Computed values

| crystal | space group | system | functional | remark | result |
|---|---|---|---|---|---|
| Ti_4 on clean W-terminated WC(0001) | - | lowest form found, unreacted with the surface | RPBE | the same calculation in r2SCAN+rVV10 missed its lab check | binding energy per atom against isolated adatoms (positive if bound) 0.34 eV; energy to detach one atom as an isolated adatom 0.40 eV; energy per atom relative to the bulk metal 0.20 eV; binding energy per atom against free atoms (positive if bound) 4.61 eV; energy to split into adsorbed clusters of 2 and 2 atoms 1.00 eV |
| Ga₂O₃ in the amorphous state | - | Ga atom (with a share of the trapped electrons; neighbours O at 1.90, 1.94 and 1.99 Å; nearest metal Ga at 2.46 Å; 1.87 Å from the defect) at an O vacancy (charge 0; the missing O was bonded to 3 Ga; nearest metals Ga at 1.7 Å, Ga at 1.9 Å, Ga at 3.1 Å, Ga at 3.2 Å and Ga at 3.7 Å) | HSE06 ΔSCF on r2SCAN geometries | not checked against measurements; a learned potential made the glass; includes a lasting rearrangement of the glass | core-level Ga 2p binding-energy shift (relative to its element's mean in the defect-free film) -0.49 eV |
| O-terminated TiN(111) with 1 ML O on the sites of the next N layer and H on 1/3 of the O atoms | - | dicarbonyl(cyclopentadienyl)(ethyl)ruthenium adsorbed, 0.93 nm² cell | transition-state theory on rev-vdW-DF2//r2SCAN+rVV10 | not checked against measurements | Arrhenius activation energy of molecular desorption (250 °C) 0.69 eV; log10 of the rate constant of molecular desorption in s⁻¹ (150 °C) 10.0; log10 of the rate constant of molecular desorption in s⁻¹ (250 °C) 11.6; log10 of the rate constant of molecular desorption in s⁻¹ (350 °C) 12.7 |
| amorphous InGaZnO4 (cooled at 270 K/ps) | - | Ga atom (bonded to 4 O; 3.38 Å from the defect) at an O vacancy (charge 0; the missing O was bonded to 1 In, 1 Ga and 2 Zn; nearest metals In at 1.6 Å, Zn at 1.8 Å, Ga at 2.3 Å, Zn at 2.8 Å and Ga at 3.4 Å) | LAK on r2SCAN geometries | such values missed their lab check; a learned potential made the glass | quadrupole coupling C_Q of ⁷¹Ga 18.4 MHz |
| adsorbed gold cluster of 2 atoms on the clean Ta-terminated θ-TaN(0001) surface | - | unreacted with the surface | DFT (PBEsol) | the same calculation in r2SCAN+rVV10 missed its lab check; the heaped form may be barely stable, or a saddle | energy of the heaped or upright form less the flat-lying form 2.52 eV |
| clean (110) facet of Mo | - | reaction Mo(cht)(CO)3 → Mo(cht)(CO)2* + CO* (Mo(cht)(CO)3 = tricarbonyl(cycloheptatriene)molybdenum) at a full inhibitor layer of aniline (bound by aniline → C6H6N* + ½ H2; 2.6 per nm²), 1.54 nm² cell, gas at 10 Pa | transition-state theory on r2SCAN+rVV10 | not checked against measurements; a higher saddle may lie on the way; from a constrained structure, not a true saddle; with estimated vibrations | Arrhenius activation energy of the reaction from the adsorbed state (250 °C) 1.75 eV; log10 of the prefactor of the reaction from the adsorbed state in s⁻¹ (250 °C) 9.7; log10 of the rate constant of the reaction from the adsorbed state in s⁻¹ (250 °C) -7.2; log10 of the reverse rate constant in s⁻¹ (250 °C) -2.4; log10 of the reaction probability per collision (250 °C) -19.0 |
| Ba-doped, O-deficient tetragonal HfO₂ (P42/nmc) with Ba on 3.12% of cation sites and compensating vacancies on 1.56% of O sites | - | clamped to the polar phase's (111) plane at +1% biaxial strain, in its own lowest orientation, one quasi-random Hf31BaO63 cell | r2SCAN meta-GGA | the same calculation in r2SCAN+rVV10 missed its lab check; the tetragonal cell is distorted, and is tetragonal only on average | energy relative to the polar Pca21 film 50.2 meV per formula unit |
| Mg/Nb co-doped rocksalt GaN with 16.7% Mg and 8.33% Nb on the cation sites | - | stress-free, one quasi-random Ga36Mg8Nb4N48 cell | DFT-LDA | the same calculation in r2SCAN+rVV10 missed its lab check | energy relative to the wurtzite phase 517.8 meV per formula unit |
| wurtzite zinc(II) oxide | P6₃mc | vacant Zn site, charge +1, spin 3/2, about C3v symmetry, nucleus: Zn with 4 O at 1.94 to 2.01 Å, 2.01 Å from the atom with the most spin, mean of 3 alike | PBEsol on HSE06 geometries | the isotropic part lacks core polarization | isotropic ⁶⁷Zn hyperfine coupling a -5.72 MHz; axial ⁶⁷Zn hyperfine coupling b (A∥ = a + 2b) 0.81 MHz |
| gas-phase dissociative ionization e⁻ + HfCl3(NMe2) → HfCl2(NMe2) + Cl⁺ + 2 e⁻ | - | - | ωB97M-V//ωB97X-D3(BJ) | not checked against measurements | thermochemical threshold energy at 0 K 18.30 eV |
| rupture of the Ge–H bond in GeH₂(GeH₃)-H (a cluster representing germanium) on reaction with OH⁻ in aqueous medium | - | 3 further explicit waters, etchant at 1 mol/L, direct path with no adduct | PBE0-D3(BJ)/SMD//B3LYP-D4 | this method missed its lab check; no saddle was found, so a constrained structure stands in for it | Gibbs energy of the first transition state relative to the separated reactants (Ge-O forms, Ge-H breaks and H transfer, 25 °C) 130.5 kJ/mol |
| Si-doped antipolar orthorhombic Pbca ZrO₂ with 6.25% of the cation sites occupied by Si | - | clamped to the polar phase's (111) plane at -3% biaxial strain, in its own lowest orientation, one quasi-random Zr30Si2O64 cell | DFT-LDA | not checked against measurements | shortest edge of the pseudocubic cell 4.921 Å; middle edge of the pseudocubic cell 4.967 Å; longest edge of the pseudocubic cell 5.138 Å |
| the second intermediate in the aqueous cleavage of the Si-N bond of Si(NH2)3-NHBH2 (a cluster model of SiBN) by acid hydrolysis with H3O⁺ | - | 3 further explicit waters, etchant at 1 mol/L, associative path; at this point: adduct | B3LYP-D4/C-PCM | - | Si-N distance (bond to the leaving group) 1.763 Å; Si-O distance (new bond) 1.651 Å; angle between the new bond and the bond to the leaving group 116 degrees |
| dissociation of an isolated Pd(allyl) molecule into atomic palladium and an allyl radical | - | - | B2GP-PLYP-D3(BJ)//ωB97X-D3(BJ) | not checked against measurements | bond dissociation energy at 0 K 1.77 eV |
| gaseous Ni(C6H14PSe2)2 (C6H14PSe2 has SMILES CC(C)P(=[Se])([Se-])C(C)C) | - | from the crystal with space group P21/c, 2 formula units per primitive cell | r2SCAN on an unrelaxed geometry taken from a crystal | - | energy of the S = 1 state relative to the S = 0 state 50 kJ/mol |
| H abstraction from SiH₄* forming SiH₃* and H* on Rh(111) functionalized with 1.9 acac per nm² | - | 1.57 nm² cell, acac: acetylacetonate | harmonic transition-state theory on rev-vdW-DF2 | this method missed its lab check on clean surfaces' barriers; an adsorbed state may be short-lived; the saddle is mainly another motion than the bond's breaking | log10 of the backward rate constant in s⁻¹ (300 °C, per site at unit coverages) -5.2 |